Simulation summary

With HSE06, we obtain for MgCrO5P (No. 15) a calculated energy band gap of 4.01 eV. With HSE06, we obtain for W17O47 (No. 10) a calculated energy band gap of 0.00 eV. With HSE06, we obtain for Sn4IrRh3Ba2 (No. 115) a calculated energy band gap of 0.00 eV. Calculations on SrZrCu4Al2 (P-6m2) with r2SCAN yield a calculated energy band gap of 0.00 eV. With HSE06, we obtain for KHC2O4 (No. 14) a calculated energy band gap of 4.67 eV. With r2SCAN, we obtain for Ta2W (C2/m) a calculated energy band gap of 0.00 eV. With HSE06, we obtain for PaCuNaSe3 (No. 63) a calculated energy band gap of 2.08 eV. With r2SCAN+rVV10, we obtain for C16H12CuN8 (No. 15) a calculated energy band gap of 1.81 eV. With HSE06, we obtain for BaB2S3O13 (Pnma) a calculated energy band gap of 8.47 eV. Calculations on UK2GeTe4 (No. 10) with HSE06 yield a calculated energy band gap of 1.51 eV. Calculations on Ir3La6P (No. 11) with r2SCAN yield a calculated energy band gap of 0.00 eV. With r2SCAN+rVV10, we obtain for Pa2K2S5 (No. 64) a calculated energy band gap of 0.12 eV.